DFT results

formula & symmetry & case & method & result \\
\hline
As1 Na1 Se2 & No. 8 & - & PET-OMAD-S (machine-learned potential) & formation energy -0.49 eV per atom \\
RbAuTe & Pmma & - & r2SCAN & computed band gap 1.14 eV \\
ordered Sc$_{0.25}$Al$_{0.25}$In$_{0.5}$N & No. 13 & superlattice period 2 + 2 & PET-OMat-S (machine-learned potential) & bulk modulus 180 GPa \\
Nb1 S2 & - & nanosheet, bilayer, one layer rotated by 180°, S directly above S & LDA & work function 6.33 eV \\